HSE06 predicts that SrLa₂Te₂F₄ (No. 139) has a lowest zone-center optical phonon frequency (negative if imaginary) of 62.49 1/cm.

CHGNet 0.3.0 (machine-learned potential) predicts that LiRuF₆ (No. 149) has a lowest zone-center optical phonon frequency (negative if imaginary) of 71.12 1/cm.

AM05 predicts that WAl₅ (No. 155) has a lowest zone-center optical phonon frequency (negative if imaginary) of 160.9 1/cm.

r2SCAN+D3(BJ) predicts that Hf₂PtSe₃Te₃ (No. 8) (-3% uniaxial strain along [010]) has a lowest zone-center optical phonon frequency (negative if imaginary) of 41.12 1/cm.

PET-MAD-S 1.6 (machine-learned potential) predicts that BSi2P (I-42d) (at 8 GPa) has a lowest zone-center optical phonon frequency (negative if imaginary) of 210.9 1/cm.

PET-OMat-S (machine-learned potential) predicts that Sc₃ZrCu₂ (No. 123) (-2.4% biaxial strain in the (001) plane) has a lowest zone-center optical phonon frequency (negative if imaginary) of 91.45 1/cm.

PET-MAD-S 1.6 (machine-learned potential) gives RbBrCl₂ (No. 166) a lowest zone-center optical phonon frequency (negative if imaginary) of 58.36 1/cm.

r²SCAN predicts that Ca₂PdAu (No. 225) (+1% biaxial strain in the (110) plane, other dimensions held) has a lowest zone-center optical phonon frequency (negative if imaginary) of 47.99 1/cm.

PBEsol gives Sc₄PdAg₃ (No. 123) a lowest zone-center optical phonon frequency (negative if imaginary) of 60.08 1/cm, a 300 K lattice-scattering resistivity in the basal plane of 21.16 uOhm cm, a phonon-limited resistivity along the c axis at 300 K of 23.36 uOhm cm, a λ_e-ph of 0.388 and a mean free path l_e of conduction electrons at 300 K of 4.804 nm.

PBEsol predicts that PdNiGe (No. 129) (+1.5% biaxial strain in the (110) plane) has a lowest zone-center optical phonon frequency (negative if imaginary) of 92.74 1/cm.

r2SCAN+D4 gives Rb4SSe (P4/mmm) a lowest zone-center optical phonon frequency (negative if imaginary) of 50.62 1/cm, an average high-frequency dielectric constant of 3.050, a mean long-wavelength refractive index of 1.746 and a Δn (n_e − n_o) of 0.001.

r²SCAN predicts that Cr₂MoVN₄ (No. 156) (+2.4% biaxial strain in the (0001) plane) has a lowest zone-center optical phonon frequency (negative if imaginary) of 153.2 1/cm.

r²SCAN predicts that Lu₂ZrIn (No. 123) has a lowest zone-center optical phonon frequency (negative if imaginary) of 81.43 1/cm.

optB88-vdW gives CaYSeS (R3m) a lowest zone-center optical phonon frequency (negative if imaginary) of 152.1 1/cm.

PET-OMat-S (machine-learned potential) gives BaIrNiCu (No. 160) (-0.8% biaxial strain in the (0001) plane) a lowest zone-center optical phonon frequency (negative if imaginary) of 52.02 1/cm.

r²SCAN gives K₂CrO₂ (No. 164) a lowest zone-center optical phonon frequency (negative if imaginary) of -95.23 1/cm.

r²SCAN predicts that Pb4CdS3Se2 (I4mm) has a lowest zone-center optical phonon frequency (negative if imaginary) of -25.63 1/cm.

r2SCAN+D3(BJ) predicts that TiMoSSe₃ (No. 156) (+1.6% biaxial strain in the (0001) plane, other dimensions held) has a lowest zone-center optical phonon frequency (negative if imaginary) of 24.21 1/cm.

HSE06 predicts that CdPt₅As (No. 123) (on the lattice of CdPt5P) has a lowest zone-center optical phonon frequency (negative if imaginary) of 75.51 1/cm.

PBEsol gives La3AuS6 (P-1) (-2.4% biaxial strain in the (001) plane) a lowest zone-center optical phonon frequency (negative if imaginary) of 29.20 1/cm.

r²SCAN gives MgGa₂Se₂Te₂ (No. 5) a lowest zone-center optical phonon frequency (negative if imaginary) of 62.08 1/cm, an average high-frequency dielectric constant of 6.756 and a mean long-wavelength refractive index of 2.599.

PET-OMat-S (machine-learned potential) gives MnAlH₆ (No. 148) a lowest zone-center optical phonon frequency (negative if imaginary) of 219.2 1/cm.

PBEsol predicts that Sc₃As₂S (No. 71) (at 5 GPa) has a lowest zone-center optical phonon frequency (negative if imaginary) of 110.6 1/cm.

r²SCAN predicts that Hf₃Ge₃N₈ (No. 166) (+3% biaxial strain in the (11-20) plane, other dimensions held) has a lowest zone-center optical phonon frequency (negative if imaginary) of 35.50 1/cm, an average high-frequency dielectric constant of 7.985 and a mean long-wavelength refractive index of 2.826.